r2SCAN with spin–orbit coupling predicts that holes in copper germanium selenide (Cu₂GeSe₃) [Cc] (remark: The undoped crystal's own electrons and holes change the coefficient by 10 μV/K or more up to 10¹⁹ per cm³ at 300 K, up to 10²⁰ at 600 K and up to 10²⁰ at 900 K, and the second set's often at heavier doping and lower temperature too. Those values, of which some even have their sign reversed, hang on the gap, and on giving electrons and holes the same relaxation time. r2SCAN usually makes a gap too narrow. HSE06 gives these bands a gap of 0.42 eV) has a maximum S²σ/τ at 300 K of 12 ×10¹⁰ W/(m K² s), a maximum S²σ/τ at 600 K of 34 ×10¹⁰ W/(m K² s) and a maximum S²σ/τ at 900 K of 51 ×10¹⁰ W/(m K² s).
HSE06 with spin–orbit coupling predicts that holes in Sr₂SnBiP [P2₁/m] has a maximum S²σ/τ at 300 K of 5.1 ×10¹⁰ W/(m K² s), a maximum S²σ/τ at 600 K of 12 ×10¹⁰ W/(m K² s) and a maximum S²σ/τ at 900 K of 19 ×10¹⁰ W/(m K² s).